Calculated properties

LiN4Nb2Ta [Pnnm, no. 58] / DFT (r2SCAN) / net magnetization 0.00 μB per atom
Cd4InSm [F-43m, no. 216] / DFT (r2SCAN) (remark: 4f moments left out) / net magnetization 0.00 μB per atom